Pd<sub>2</sub>CuAg in R-3m | r2SCAN meta-GGA | mass density 10.87 g/cm³ | decomposition energy (negative if stable) 27 meV per atom | cohesive energy (E<sub>coh</sub>) 3.81 eV atom⁻¹ | Fermi-level density of states 0.47 per eV per atom
Ti<sub>3</sub>C in P-6m2, non-spin-polarized | r2SCAN meta-GGA | mass density 4.52 g/cm³ | cohesive energy (E<sub>coh</sub>) 5.93 eV atom⁻¹ | Fermi-level density of states 0.71 per eV per atom
In2SeS in P3m1 | rev-vdW-DF2 | mass density 4.32 g/cm³ | decomposition energy (negative if stable) 113 meV per atom
Nb4Al2C3 in P63/mmc | r2SCAN meta-GGA | mass density 6.12 g/cm³ | decomposition energy (negative if stable) 73 meV per atom | cohesive energy (E<sub>coh</sub>) 6.75 eV atom⁻¹ | Fermi-level density of states 0.18 per eV per atom
LuPtAl in Pnma | r2SCAN meta-GGA | mass density 11.75 g/cm³ | decomposition energy (negative if stable) -84 meV per atom | cohesive energy (E<sub>coh</sub>) 5.79 eV atom⁻¹ | Fermi-level density of states 0.39 per eV per atom
2H-WSeS in P63mc | r2SCAN meta-GGA | mass density 8.05 g/cm³ | decomposition energy (negative if stable) 8 meV per atom | cohesive energy (E<sub>coh</sub>) 5.23 eV atom⁻¹
TiNb<sub>3</sub>Co<sub>4</sub>Ge<sub>4</sub> in P-43m | r2SCAN meta-GGA | mass density 7.81 g/cm³ | decomposition energy (negative if stable) 42 meV per atom | cohesive energy (E<sub>coh</sub>) 5.35 eV atom⁻¹ | Fermi-level density of states 0.69 per eV per atom
HgTlIn<sub>2</sub>P<sub>4</sub> in I-42m | r²SCAN+rVV10 | mass density 6.15 g/cm³ | cohesive energy (E<sub>coh</sub>) 2.83 eV atom⁻¹ | Fermi-level density of states 0.369 per eV per atom
RaBaAs in R3m | r²SCAN+rVV10 | mass density 4.44 g/cm³ | decomposition energy (negative if stable) 84 meV per atom | cohesive energy (E<sub>coh</sub>) 3.32 eV atom⁻¹ | Fermi-level density of states 0.50 per eV per atom
ScAg<sub>3</sub>Hg<sub>2</sub> in P4/mmm | r2SCAN meta-GGA | mass density 11.02 g/cm³ | decomposition energy (negative if stable) 43 meV per atom | cohesive energy (E<sub>coh</sub>) 2.41 eV atom⁻¹ | Fermi-level density of states 0.44 per eV per atom
AlIrBr2Cl4 in C2/c | r²SCAN+rVV10 | mass density 4.57 g/cm³ | cohesive energy (E<sub>coh</sub>) 3.62 eV atom⁻¹
AlW<sub>3</sub>Te<sub>6</sub> in Imm2 | r²SCAN+rVV10 | mass density 8.81 g/cm³ | decomposition energy (negative if stable) 201 meV per atom | cohesive energy (E<sub>coh</sub>) 4.40 eV atom⁻¹
KHf2As3 in P-3m1 | r²SCAN+rVV10 | mass density 7.30 g/cm³ | decomposition energy (negative if stable) -36 meV per atom | cohesive energy (E<sub>coh</sub>) 4.93 eV atom⁻¹ | Fermi-level density of states 0.17 per eV per atom
Sn<sub>12</sub>Ge<sub>4</sub>O<sub>31</sub>S in Fmm2 | HSE06 hybrid DFT | mass density 6.70 g/cm³
BaSrRu<sub>2</sub>Rh<sub>2</sub>As<sub>4</sub> in P-4m2 | r2SCAN meta-GGA | mass density 7.45 g/cm³ | decomposition energy (negative if stable) 0 meV per atom | cohesive energy (E<sub>coh</sub>) 4.76 eV atom⁻¹ | Fermi-level density of states 0.38 per eV per atom
DyPdIn in P-62m | r2SCAN meta-GGA | mass density 9.86 g/cm³ | decomposition energy (negative if stable) -39 meV per atom | Fermi-level density of states 0.79 per eV per atom
MnW<sub>5</sub>Se<sub>12</sub> in P-62m | r²SCAN+rVV10 | mass density 8.62 g/cm³ | cohesive energy (E<sub>coh</sub>) 4.86 eV atom⁻¹ | Fermi-level density of states 0.222 per eV per atom
Ba<sub>6</sub>ZnSnO<sub>2</sub> in Pmma | DFT (PBEsol) | mass density 5.58 g/cm³ | decomposition energy (negative if stable) 33 meV per atom | Fermi-level density of states 0.75 per eV per atom
Cs2Zr7Ta2C6Bi4 in P-3 | r2SCAN meta-GGA | mass density 7.71 g/cm³ | decomposition energy (negative if stable) 57 meV per atom | cohesive energy (E<sub>coh</sub>) 6.09 eV atom⁻¹
Ba<sub>3</sub>AgIO<sub>7</sub> in Cmcm | r2SCAN meta-GGA | mass density 6.39 g/cm³ | decomposition energy (negative if stable) 76 meV per atom | cohesive energy (E<sub>coh</sub>) 4.35 eV atom⁻¹
ReGeSb in P4/nmm | DFT (PBEsol) | mass density 11.81 g/cm³ | Fermi-level density of states 0.50 per eV per atom
Ti<sub>2</sub>RuIr<sub>2</sub>Si<sub>2</sub> in I-42d | r2SCAN meta-GGA | mass density 10.27 g/cm³ | cohesive energy (E<sub>coh</sub>) 6.59 eV atom⁻¹
CoIr2Al3 in P4/mmm | r2SCAN meta-GGA | mass density 11.36 g/cm³ | decomposition energy (negative if stable) 8 meV per atom | cohesive energy (E<sub>coh</sub>) 5.84 eV atom⁻¹ | Fermi-level density of states 0.16 per eV per atom
Ti<sub>7</sub>WCu<sub>8</sub>P<sub>12</sub> in Pm | r2SCAN meta-GGA | mass density 5.65 g/cm³ | decomposition energy (negative if stable) 54 meV per atom | cohesive energy (E<sub>coh</sub>) 4.71 eV atom⁻¹ | Fermi-level density of states 0.37 per eV per atom
BaLa<sub>8</sub> in C2/m | r²SCAN+rVV10 | mass density 5.95 g/cm³ | decomposition energy (negative if stable) 36 meV per atom | cohesive energy (E<sub>coh</sub>) 3.99 eV atom⁻¹ | Fermi-level density of states 1.11 per eV per atom
SnGeO<sub>3</sub> in R-3 | DFT (PBEsol) | mass density 5.32 g/cm³ | decomposition energy (negative if stable) -20 meV per atom
Mg<sub>4</sub>Ag<sub>11</sub>Be in Amm2 | r2SCAN meta-GGA | mass density 7.91 g/cm³ | decomposition energy (negative if stable) 58 meV per atom | cohesive energy (E<sub>coh</sub>) 2.71 eV atom⁻¹ | Fermi-level density of states 0.24 per eV per atom
Bi2Hg3OF10 in P1 | r²SCAN+rVV10 | mass density 9.02 g/cm³ | decomposition energy (negative if stable) 36 meV per atom | cohesive energy (E<sub>coh</sub>) 3.18 eV atom⁻¹
CsRbTe2 in Pmc21 | r²SCAN+rVV10 | mass density 4.74 g/cm³ | decomposition energy (negative if stable) 9 meV per atom | cohesive energy (E<sub>coh</sub>) 2.71 eV atom⁻¹
Co<sub>2</sub>TaGe in I4/mmm | r2SCAN meta-GGA | mass density 11.93 g/cm³ | decomposition energy (negative if stable) 183 meV per atom | cohesive energy (E<sub>coh</sub>) 5.50 eV atom⁻¹ | Fermi-level density of states 0.47 per eV per atom
PuGeO4 in I41/a | r²SCAN+U | mass density 8.86 g/cm³ | decomposition energy (negative if stable) 33 meV per atom
SrFeSi<sub>4</sub>O<sub>10</sub> in P4/ncc | r²SCAN+U | mass density 3.17 g/cm³ | decomposition energy (negative if stable) 1 meV per atom